DFT results

Crystal & Symmetry & System & Method & Remark & Result \\
\hline
InY₂P & R-3m, No. 166 & neutral Y-on-In antisite (Y(In)), 28-atom cell & PBEsol & - & density of states within about 0.4 eV of the Fermi level 0.635 states/eV per atom \\
Ru₅TaSi₄ (110) & P4/mmm, No. 123 & 4.1 Å film & vdW-DF-C09 & - & work function 4.69 eV \\
Al₄Ga₄Se₇S & P3m1, No. 156 & neutral vacancy on the Al sublattice (V(Al)) (site 2 of 4), 48-atom cell & RS-DDH & doubtful & calculated widest gap near the Fermi level 0.445 eV; net spin moment of the cell 0.500 μB; largest spin moment on one atom 0.030 μB \\
Ni₄ScMg₃ (110) & P4/mmm, No. 123 & 8.7 Å film & HSE06 & doubtful: it includes the strain energy of another functional's geometry & surface energy 1.26 J/m2 \\